{"compound": "intermetallic EuHg3", "space_group": "P6_3/mmc", "method": "PET-OMat-S (machine-learned potential)", "remark": "not the ground state", "G_Hill [GPa]": 3.69, "Young's modulus (Voigt–Reuss–Hill average) [GPa]": 10.68, "second-order elastic constant C11 [GPa]": 39.29, "second-order elastic constant C12 [GPa]": 36.59, "second-order elastic constant C13 [GPa]": 26.26, "second-order elastic constant C33 [GPa]": 47.31}
{"compound": "Hf2TiN2 (hafnium titanium nitride)", "space_group": "C2/m", "method": "PET-MAD-S 1.6 (machine-learned potential)", "G_Hill [GPa]": 121.9, "Young's modulus (Voigt–Reuss–Hill average) [GPa]": 302.2, "Γ-point frequency of the computational cell's topmost phonon branch [cm^-1]": 604.4, "Poisson's ratio ν_H in the Hill approximation": 0.239, "polycrystalline P-wave velocity [km/s]": 5.678, "polycrystalline transverse sound velocity [km/s]": 3.324}
{"compound": "BiAsSe3", "space_group": "R3m", "method": "vdW-DF-C09", "G_Hill [GPa]": 27.13, "Young's modulus (Voigt–Reuss–Hill average) [GPa]": 67.23, "second-order elastic constant C11 [GPa]": 97.69, "second-order elastic constant C12 [GPa]": 26.73, "second-order elastic constant C13 [GPa]": 27.70}
{"compound": "ZnCdHg4S2Se4", "space_group": "Cm", "method": "PET-MAD-S 1.6+D3(BJ) (machine-learned potential)", "G_Hill [GPa]": 15.35, "Young's modulus (Voigt–Reuss–Hill average) [GPa]": 42.09, "Γ-point frequency of the computational cell's topmost phonon branch [cm^-1]": 298.1, "excess enthalpy over a mechanical mixture of Cmc21 CdHg2SSe2 and Cmc21 ZnHg2SSe2 [meV per atom]": 1.873, "Poisson's ratio ν_H in the Hill approximation": 0.371, "polycrystalline P-wave velocity [km/s]": 3.254}
{"compound": "AgSbH6", "space_group": "Fm-3m", "method": "SevenNet-0 (machine-learned potential)", "G_Hill [GPa]": 15.43, "Young's modulus (Voigt–Reuss–Hill average) [GPa]": 44.18, "second-order elastic constant C11 [GPa]": 158.1, "second-order elastic constant C12 [GPa]": 81.61, "second-order elastic constant C44 [GPa]": 7.51, "Γ-point frequency of the computational cell's topmost phonon branch [cm^-1]": 2212}
{"compound": "In2Ga2B4As5P3", "space_group": "P1", "method": "MACE-MPA-0+D3(BJ) (machine-learned potential)", "G_Hill [GPa]": 33.45, "Young's modulus (Voigt–Reuss–Hill average) [GPa]": 88.42, "Γ-point frequency of the computational cell's topmost phonon branch [cm^-1]": 477.3, "excess enthalpy over a mechanical mixture of Cm InGaB2As4 and Cm InGaB2P4 [meV per atom]": -1.551, "Poisson's ratio ν_H in the Hill approximation": 0.322, "H_V (empirical estimate) [GPa]": 5.052}
{"compound": "BSi2P", "space_group": "I-42d", "method": "PET-OMat-S+D3(BJ) (machine-learned potential)", "G_Hill [GPa]": 96.03, "Young's modulus (Voigt–Reuss–Hill average) [GPa]": 228.7, "second-order elastic constant C11 [GPa]": 220.0, "second-order elastic constant C12 [GPa]": 78.18, "second-order elastic constant C13 [GPa]": 73.87, "second-order elastic constant C33 [GPa]": 216.5}
{"compound": "Cu2NiO3 (copper nickel oxide)", "space_group": "Pmmn", "method": "MACE-MPA-0 (machine-learned potential)", "remark": "not the ground state", "G_Hill [GPa]": 54.85, "Young's modulus (Voigt–Reuss–Hill average) [GPa]": 141.1, "Poisson's ratio ν_H in the Hill approximation": 0.286, "polycrystalline P-wave velocity [km/s]": 5.363, "polycrystalline transverse sound velocity [km/s]": 2.936, "Debye temperature derived from elastic moduli [K]": 449.9}
{"compound": "intermetallic FePdNi2Pt", "space_group": "P1", "method": "PET-OMat-S (machine-learned potential)", "G_Hill [GPa]": 71.82, "Young's modulus (Voigt–Reuss–Hill average) [GPa]": 187.4, "Γ-point frequency of the computational cell's topmost phonon branch [cm^-1]": 253.4, "excess enthalpy over a mechanical mixture of P-1 FePdNi3 and P-1 FePdPt3 [meV per atom]": -24.76, "Poisson's ratio ν_H in the Hill approximation": 0.304, "polycrystalline P-wave velocity [km/s]": 4.596}
{"compound": "BaSrSnTiO6", "space_group": "F-43m", "method": "MACE-MPA-0 (machine-learned potential)", "G_Hill [GPa]": 93.84, "Young's modulus (Voigt–Reuss–Hill average) [GPa]": 233.0, "Γ-point frequency of the computational cell's topmost phonon branch [cm^-1]": 742.2, "Poisson's ratio ν_H in the Hill approximation": 0.242, "polycrystalline P-wave velocity [km/s]": 6.748, "polycrystalline transverse sound velocity [km/s]": 3.938}
{"compound": "Sr3As2P", "space_group": "P-62m", "method": "MACE-MPA-0 (machine-learned potential)", "G_Hill [GPa]": 25.21, "Young's modulus (Voigt–Reuss–Hill average) [GPa]": 63.04, "second-order elastic constant C11 [GPa]": 68.13, "second-order elastic constant C12 [GPa]": 28.86, "second-order elastic constant C13 [GPa]": 23.99, "second-order elastic constant C33 [GPa]": 90.65}
{"compound": "intermetallic ScAuAgGa", "space_group": "F-43m", "method": "PET-OMAD-S (machine-learned potential)", "G_Hill [GPa]": 15.74, "Young's modulus (Voigt–Reuss–Hill average) [GPa]": 45.00, "second-order elastic constant C11 [GPa]": 108.7, "second-order elastic constant C12 [GPa]": 103.9, "second-order elastic constant C44 [GPa]": 41.69, "Poisson's ratio ν_H in the Hill approximation": 0.429}
{"compound": "ordered RhAs0.5Sb0.5", "space_group": "P2_1/c", "method": "PET-OMat-S (machine-learned potential)", "G_Hill [GPa]": 44.00, "Young's modulus (Voigt–Reuss–Hill average) [GPa]": 119.7, "Poisson's ratio ν_H in the Hill approximation": 0.360, "polycrystalline P-wave velocity [km/s]": 4.586, "polycrystalline transverse sound velocity [km/s]": 2.146, "Debye temperature derived from elastic moduli [K]": 277.1}
{"compound": "CsTlO2", "space_group": "R-3m", "method": "MACE-MPA-0+D3(BJ) (machine-learned potential)", "G_Hill [GPa]": 21.22, "Young's modulus (Voigt–Reuss–Hill average) [GPa]": 58.09, "second-order elastic constant C11 [GPa]": 116.1, "second-order elastic constant C12 [GPa]": 87.23, "second-order elastic constant C13 [GPa]": 35.92, "second-order elastic constant C33 [GPa]": 120.4}
{"compound": "HfTi3Cr3N7 (hafnium titanium chromium nitride)", "space_group": "R3m", "method": "PET-OMat-S (machine-learned potential)", "G_Hill [GPa]": 147.0, "Young's modulus (Voigt–Reuss–Hill average) [GPa]": 361.6, "second-order elastic constant C11 [GPa]": 432.4, "second-order elastic constant C12 [GPa]": 135.0, "second-order elastic constant C13 [GPa]": 128.7, "second-order elastic constant C33 [GPa]": 367.5}
{"compound": "intermetallic W6Ag", "space_group": "C2/m", "method": "EAM (force field)", "G_Hill [GPa]": 128.1, "Young's modulus (Voigt–Reuss–Hill average) [GPa]": 327.8, "Poisson's ratio ν_H in the Hill approximation": 0.279, "polycrystalline P-wave velocity [km/s]": 4.887, "polycrystalline transverse sound velocity [km/s]": 2.705, "Debye temperature derived from elastic moduli [K]": 353.1}
{"compound": "Au3In4Sb2 (gold indium antimonide)", "space_group": "Immm", "method": "PET-OMat-S (machine-learned potential)", "G_Hill [GPa]": 5.37, "Young's modulus (Voigt–Reuss–Hill average) [GPa]": 15.60, "Poisson's ratio ν_H in the Hill approximation": 0.452, "polycrystalline P-wave velocity [km/s]": 2.585, "polycrystalline transverse sound velocity [km/s]": 0.762, "Debye temperature derived from elastic moduli [K]": 87.50}
{"compound": "ordered Cd0.25Zn0.75Se0.75Te0.25", "space_group": "R3m", "method": "Stillinger-Weber (force field)", "G_Hill [GPa]": 30.66, "Young's modulus (Voigt–Reuss–Hill average) [GPa]": 79.51, "second-order elastic constant C11 [GPa]": 106.8, "second-order elastic constant C12 [GPa]": 43.37, "second-order elastic constant C13 [GPa]": 42.44, "second-order elastic constant C33 [GPa]": 117.0}
{"compound": "ordered In0.4Ga0.4Al0.2As", "space_group": "I-4m2", "method": "DFT-PBEsol", "G_Hill [GPa]": 34.32, "Young's modulus (Voigt–Reuss–Hill average) [GPa]": 87.28, "second-order elastic constant C11 [GPa]": 116.4, "second-order elastic constant C12 [GPa]": 26.23, "second-order elastic constant C13 [GPa]": 48.23}
{"compound": "ordered CsO4I0.5Br0.5", "space_group": "I-4m2", "method": "MACE-MPA-0 (machine-learned potential)", "G_Hill [GPa]": 5.58, "Young's modulus (Voigt–Reuss–Hill average) [GPa]": 14.81, "Γ-point frequency of the computational cell's topmost phonon branch [cm^-1]": 834.8, "excess enthalpy over a mechanical mixture of I41/amd CsO4Br and I41/amd CsO4I [meV per atom]": 3.724, "Poisson's ratio ν_H in the Hill approximation": 0.328, "polycrystalline P-wave velocity [km/s]": 2.482}
{"compound": "intermetallic HfPd3Al2", "space_group": "P-3m1", "method": "SevenNet-0 (machine-learned potential)", "G_Hill [GPa]": 22.63, "Young's modulus (Voigt–Reuss–Hill average) [GPa]": 64.87, "second-order elastic constant C11 [GPa]": 219.5, "second-order elastic constant C12 [GPa]": 156.4, "second-order elastic constant C13 [GPa]": 135.9, "second-order elastic constant C33 [GPa]": 181.6}
{"compound": "CsRb3TeSSe4", "space_group": "Cm", "method": "MACE-MPA-0 (machine-learned potential)", "G_Hill [GPa]": 6.26, "Young's modulus (Voigt–Reuss–Hill average) [GPa]": 16.17, "Γ-point frequency of the computational cell's topmost phonon branch [cm^-1]": 324.5, "excess enthalpy over a mechanical mixture of Cm Rb4TeSSe4 and Cm Cs4TeSSe4 [meV per atom]": -0.034, "Poisson's ratio ν_H in the Hill approximation": 0.292, "polycrystalline P-wave velocity [km/s]": 2.383}
{"compound": "double perovskite Ba2ScTaO6", "space_group": "Fm-3m", "method": "DFT-PBEsol", "G_Hill [GPa]": 101.0, "Young's modulus (Voigt–Reuss–Hill average) [GPa]": 251.3, "second-order elastic constant C11 [GPa]": 306.1, "second-order elastic constant C12 [GPa]": 92.15, "second-order elastic constant C44 [GPa]": 97.19, "Poisson's ratio ν_H in the Hill approximation": 0.244}
{"compound": "intermetallic Hf3MoRu2", "space_group": "P4/mmm", "method": "MACE-MPA-0 (machine-learned potential)", "G_Hill [GPa]": 80.63, "Young's modulus (Voigt–Reuss–Hill average) [GPa]": 211.7, "second-order elastic constant C11 [GPa]": 348.8, "second-order elastic constant C12 [GPa]": 123.7, "second-order elastic constant C13 [GPa]": 107.1, "second-order elastic constant C33 [GPa]": 326.9}
{"compound": "ordered AgCl0.5Br0.5", "space_group": "I-42d", "method": "DFT-PBEsol", "G_Hill [GPa]": 3.07, "Young's modulus (Voigt–Reuss–Hill average) [GPa]": 8.97, "second-order elastic constant C11 [GPa]": 39.42, "second-order elastic constant C12 [GPa]": 36.74, "second-order elastic constant C13 [GPa]": 37.10, "second-order elastic constant C33 [GPa]": 40.34}
{"compound": "HP3-silicon disulfide", "method": "WC", "G_Hill [GPa]": 20.04, "Young's modulus (Voigt–Reuss–Hill average) [GPa]": 48.50, "second-order elastic constant C11 [GPa]": 55.20, "second-order elastic constant C12 [GPa]": -3.25, "second-order elastic constant C13 [GPa]": 29.46, "second-order elastic constant C33 [GPa]": 52.20}
{"compound": "Co8Cu", "space_group": "I4/mmm", "method": "MEAM (force field)", "G_Hill [GPa]": 83.80, "Young's modulus (Voigt–Reuss–Hill average) [GPa]": 219.1, "second-order elastic constant C11 [GPa]": 313.7, "second-order elastic constant C12 [GPa]": 121.5, "second-order elastic constant C13 [GPa]": 142.4, "second-order elastic constant C33 [GPa]": 267.2}
{"compound": "intermetallic Pt4PdCu4", "space_group": "I4/mmm", "method": "EAM (force field)", "G_Hill [GPa]": 56.54, "Young's modulus (Voigt–Reuss–Hill average) [GPa]": 155.0, "second-order elastic constant C11 [GPa]": 292.1, "second-order elastic constant C12 [GPa]": 118.8, "second-order elastic constant C13 [GPa]": 179.6, "second-order elastic constant C33 [GPa]": 265.2}
{"compound": "intermetallic HfTiNbSn", "space_group": "P4mm", "method": "PET-OMat-S (machine-learned potential)", "G_Hill [GPa]": 47.14, "Young's modulus (Voigt–Reuss–Hill average) [GPa]": 124.8, "second-order elastic constant C11 [GPa]": 153.7, "second-order elastic constant C12 [GPa]": 116.6, "second-order elastic constant C13 [GPa]": 83.74, "second-order elastic constant C33 [GPa]": 185.7}
{"compound": "CsRbNaAs", "space_group": "P63mc", "method": "MACE-MPA-0 (machine-learned potential)", "G_Hill [GPa]": 5.30, "Young's modulus (Voigt–Reuss–Hill average) [GPa]": 13.16, "Γ-point frequency of the computational cell's topmost phonon branch [cm^-1]": 133.5, "excess enthalpy over a mechanical mixture of P63/mmc Rb2NaAs and P63/mmc Cs2NaAs [meV per atom]": 7.487, "Poisson's ratio ν_H in the Hill approximation": 0.242, "polycrystalline P-wave velocity [km/s]": 2.189}
{"compound": "intermetallic FeRh4ZnIn2", "space_group": "P4/mmm", "method": "MACE-MPA-0 (machine-learned potential)", "G_Hill [GPa]": 56.44, "Young's modulus (Voigt–Reuss–Hill average) [GPa]": 151.8, "second-order elastic constant C11 [GPa]": 261.2, "second-order elastic constant C12 [GPa]": 82.90, "second-order elastic constant C13 [GPa]": 144.2, "second-order elastic constant C33 [GPa]": 199.2}
{"compound": "strontium nitride hydride", "space_group": "P-3m1", "method": "DFT-PBEsol", "G_Hill [GPa]": 25.47, "Young's modulus (Voigt–Reuss–Hill average) [GPa]": 63.30, "second-order elastic constant C11 [GPa]": 98.48, "second-order elastic constant C12 [GPa]": 37.40, "second-order elastic constant C13 [GPa]": 4.65, "second-order elastic constant C33 [GPa]": 85.49}